First-principles data

formula  symmetry  system  expt.  method  remark  result
cobaltosic oxide  No. 227  -  -  PBEsol  doubtful  calculated band gap 0.00 eV
GeSiN2O  No. 4  -  -  PBE  doubtful  hole mass (harmonic mean over directions) 2.122 m_e
K2PbWF12  No. 65  -  -  LDA  -  volume 16.0 Å³/atom
CdHgSSe  Pmm2  -  -  MACE-MPA-0 (machine-learned potential)  -  shear modulus (Hill average) 13.11 GPa; Young's modulus (Hill average) 35.73 GPa; Poisson's ratio (Hill average) 0.363; longitudinal speed of sound in a polycrystal 3.146 km/s; transverse speed of sound in a polycrystal 1.461 km/s; elastic Debye temperature 160.1 K
hexagonal lithium zinc antimonide  -  at p = 1.5 GPa  -  HSE06@PBE  -  calculated band gap 1.01 eV
Pb2SnTiO6  No. 123  -  -  PBE  doubtful: the differences between the cells may be largely numerical noise or rounding  electron effective mass 0.76 m_e
ordered Ba0.5Sr0.5TiO3  No. 6  -  -  vdW-DF-cx  doubtful  hole mass (harmonic mean over directions) 1.155 m_e
CsTlFBr  P4mm  -  -  PBE  -  electron effective mass 0.46 m_e
SnZnSSe  P3m1  -  -  HSE06@PBE  -  calculated band gap 1.17 eV
Fe2Pd3  No. 139  -  -  PBE  -  magnetic moment 1.44 μB/atom
zincblende cadmium(II) telluride  -  +2.4% (001) biaxial strain  unstrained CdTe (sphalerite, F-43m): band gap 1.5 eV (at Γ)  WC  -  calculated band gap 0.48 eV
sodium hexafluoroindate  No. 225  at p = 20 GPa  -  LDA  -  volume 11.6 Å³/atom